Crystal  System  Functional  Remark  Result
the aqueous cleavage of the Si-O bond of Si(OSiH3)2F-OSiH3 (a cluster model of SiO2) by F⁻  3 further explicit waters, etchant at 1 mol/L, associative path  ωB97M-V/C-PCM//B3LYP-D4  this method missed its lab check; the change with temperature is unreliable  log10 of the Eyring rate constant per bond (s⁻¹) at 80 °C and 1 M etchant -0.9
aqueous Si–N cleavage of the Si(NHSiH3)2(OH)-NHSiH3 cluster model of SiN_x with water as the reactant and NH3 as the promoter  1 M etchant, 3 more waters treated explicitly, associative channel  r2SCAN-D4/SMD//B3LYP-D4  this method missed its lab check; the change with temperature is unreliable; ωB97M-V's Si-N barriers are far below those from measured etch rates  log10 of the Eyring rate constant per bond (s⁻¹) at 80 °C and 1 M etchant 2.7
aqueous cleavage of the Si-H bond of Si(SiH3)3-H (a cluster model of silicon) by two HF  direct reaction with 1 M pre-associated etchant without forming an adduct, 3 extra explicit solvent waters  r2SCAN-D4/SMD//B3LYP-D4  this method missed its lab check; the change with temperature is unreliable  log10 of the reaction rate per bond in 1/s from the Eyring equation at 80 °C with the preassociated etchant complex at 1 M -1.9
Si–Ge bond cleavage in SiF3-GeH3 (a cluster model of SiGe) by HF in aqueous solution  1 M etchant, 3 more waters treated explicitly, associative channel  PBE0-D3(BJ)/SMD//B3LYP-D4  this method missed its lab check; the change with temperature is unreliable; a lower path may exist; ωB97M-V's barriers for Ge and SiGe are far above those from measured etch rates  log10 of the Eyring rate constant per bond (s⁻¹) at 80 °C and 1 M etchant -2.1
Sn–O bond cleavage in Sn(OH)3-OSn(OH)3 (a cluster model of SnO2) by HF in aqueous solution  1 further explicit water, etchant at 1 mol/L, a path on which the metal first binds the new group  PBE0-D3(BJ)/SMD//B3LYP-D4  this method missed its lab check; the change with temperature is unreliable; the metal has fewer neighbors than in many solids, so may react far more easily than its film; the metal may hold too few waters; ωB97M-V's barriers on metals are below measured ones; forms with a further bridge, which can be much lower, were left out  log10 of the Eyring rate constant per bond (s⁻¹) at 80 °C and 1 M etchant 5.7
aqueous cleavage of the Si-Si bond of Si(OSiH3)3-SiH3 (a cluster model of silicon under its native oxide) by F⁻  1 M etchant, 3 more waters treated explicitly, associative channel  LC-ωPBE-D3(BJ)/SMD//B3LYP-D4  this method missed its lab check; the change with temperature is unreliable  log10 of the Eyring rate constant per bond (s⁻¹) at 80 °C and 1 M etchant -0.9
the aqueous cleavage of the Si-N bond of Si(OH)3-NHCH3 (a cluster model of SiCN) by OH⁻  3 further explicit waters, etchant at 1 mol/L, associative path  LC-ωPBE-D3(BJ)/SMD//B3LYP-D4  this method missed its lab check; the change with temperature is unreliable; ωB97M-V's Si-N barriers are far below those from measured etch rates  log10 of the Eyring rate constant per bond (s⁻¹) at 80 °C and 1 M etchant 3.9
the aqueous cleavage of the Hf-O bond of Hf(OH)3-OAl(OH)2(H2O) (a cluster model of doped or mixed HfO2) by H2O2 (keeping its O-O bond)  3 further explicit waters, etchant at 1 mol/L, a path on which the metal first binds the new group  PBE0-D3(BJ)/SMD//B3LYP-D4  this method missed its lab check; the change with temperature is unreliable; the metal has fewer neighbors than in many solids, so may react far more easily than its film; the metal may hold too few waters; ωB97M-V's barriers on metals are below measured ones; forms with a further bridge, which can be much lower, were left out  log10 of the Eyring rate constant per bond (s⁻¹) at 80 °C and 1 M etchant 6.4
aqueous cleavage of the Si-Si bond of Si(OH)-Si at a corner of a ten-atom cage cut from silicon and capped with H, as on a (111) face (a cluster model of silicon) by F⁻  1 M etchant, 3 more waters treated explicitly, associative channel  PBE0-D3(BJ)/SMD//B3LYP-D4  this method missed its lab check; the change with temperature is unreliable  log10 of the Eyring rate constant per bond (s⁻¹) at 80 °C and 1 M etchant 0.9
aqueous cleavage of the In-O bond of [In(OH)3-OSi(OH)3]⁻ (a cluster model of a silicate of In) by HF with H3O⁺  with 3 extra waters treated explicitly, 1 mol L⁻¹ preassembled etchant, metal first coordinates the incoming group  PBE0-D3(BJ)/SMD//B3LYP-D4  this method missed its lab check; the change with temperature is unreliable; the metal has fewer neighbors than in many solids, so may react far more easily than its film; the metal may hold too few waters; ωB97M-V's barriers on metals are below measured ones; forms with a further bridge, which can be much lower, were left out  log10 of the reaction rate per bond in 1/s from the Eyring equation at 80 °C with the preassociated etchant complex at 1 M 8.6
Si–Ge bond cleavage in SiH3-GeH3 (a cluster model of SiGe) by HF in aqueous solution  1 M etchant, 3 more waters treated explicitly, associative channel  DLPNO-CCSD(T)/CBS//B3LYP-D4 plus ωB97M-V/SMD solvation  this method missed its lab check; the change with temperature is unreliable; ωB97M-V's barriers for Ge and SiGe are far above those from measured etch rates  log10 of the Eyring rate constant per bond (s⁻¹) at 80 °C and 1 M etchant -2.3
rupture of the Si–N linkage of Si(NHSiH3)(OH)2–NHSiH3 (a molecular model of silicon nitride) by HF and H3O⁺ acting together in water  3 additional explicit water molecules, 1 M preassociated etchant, associative pathway  PBE0-D3(BJ)/SMD//B3LYP-D4  this method missed its lab check; the change with temperature is unreliable; rough, as its top isn't a saddle; ωB97M-V's Si-N barriers are far below those from measured etch rates  log10 of the reaction rate per bond in 1/s from the Eyring equation at 80 °C with the preassociated etchant complex at 1 M 6.4